Calculated properties

At the GGA-PBE level, a trigonal Mg3Li2Au(10-10) slab in #164 (4.0 Å slab) shows an electronic DOS in a window of about ±0.2 eV centered on the Fermi energy of 0.434 states/eV per atom.
According to GGA-PBE, monoclinic NiCuSe2S2 in #10 has an electronic DOS in a window of about ±0.2 eV centered on the Fermi energy of 0.540 states/eV per atom.
At the GGA-PBE level, a monoclinic TiGeSi(001) slab in #15 (6.5 Å slab) shows an electronic DOS in a window of about ±0.2 eV centered on the Fermi energy of 0.979 states/eV per atom.
At the GGA-PBEsol level, the (110) surface of VPtSi in F-43m (8.2 Å film) shows an electronic DOS in a window of about ±0.2 eV centered on the Fermi energy of 0.813 states/eV per atom, a spin polarization near E_F of 31.02 % and a maximum spin magnetic moment on a single atom of 1.668 μB.
At the GGA-PBEsol level, orthorhombic CaAg in #63 shows an electronic DOS in a window of about ±0.2 eV centered on the Fermi energy of 0.589 states/eV per atom and a mean Fermi velocity ⟨v_F⟩ of 5.598 10⁵ m/s.
At the GGA-PBEsol level, a slab cut parallel to the (001) plane of WNbSi4 (thickness ~12 Å, Al replacing the outermost Si atoms) shows an electronic DOS in a window of about ±0.2 eV centered on the Fermi energy of 0.494 states/eV per atom.
According to r2SCAN+SOC, trigonal AuPdSn2 in #164 has an electronic DOS in a window of about ±0.2 eV centered on the Fermi energy of 0.359 states/eV per atom and a mean Fermi velocity ⟨v_F⟩ of 9.577 10⁵ m/s.
At the rVV10 level, an omega-phase Zr(0001) slab (14.5 Å slab) shows an electronic DOS in a window of about ±0.2 eV centered on the Fermi energy of 1.245 states/eV per atom.
At the WC level, a WC-type TaN(11-20) slab (5.9 Å slab) shows an electronic DOS in a window of about ±0.2 eV centered on the Fermi energy of 0.572 states/eV per atom.
At the BLYP level, a monoclinic NiCuAl2(010) slab in #8 (8.7 Å slab) shows an electronic DOS in a window of about ±0.2 eV centered on the Fermi energy of 0.402 states/eV per atom.
According to LDA, a freestanding sheet of monoclinic HfVSe4 in #10 (2-layer stack) has an electronic DOS in a window of about ±0.2 eV centered on the Fermi energy of 0.509 states/eV per atom, a spin polarization near E_F of 73.69 % and a maximum spin magnetic moment on a single atom of 1.154 μB.
At the rev-vdW-DF2 level, a slab cut parallel to the (110) plane of RuIrSi2 (thickness ~15 Å, Ni replacing the outermost Ru atoms) shows an electronic DOS in a window of about ±0.2 eV centered on the Fermi energy of 0.518 states/eV per atom.
At the GGA-PBEsol level, TaWC in P3m1 shows an electronic DOS in a window of about ±0.2 eV centered on the Fermi energy of 0.323 states/eV per atom and a mean Fermi velocity ⟨v_F⟩ of 6.796 10⁵ m/s.
According to GGA-PBEsol, a 1H-CaAlSi(11-20) slab (12.6 Å slab) has an electronic DOS in a window of about ±0.2 eV centered on the Fermi energy of 0.412 states/eV per atom.
At the optB86b-vdW level, a freestanding sheet of rhombohedral TaSTe in #160 (4-layer stack) shows an electronic DOS in a window of about ±0.2 eV centered on the Fermi energy of 0.928 states/eV per atom.
At the LDA level, a freestanding sheet of tetragonal BiMoN3 in #99 (2-layer stack) shows an electronic DOS in a window of about ±0.2 eV centered on the Fermi energy of 0.423 states/eV per atom.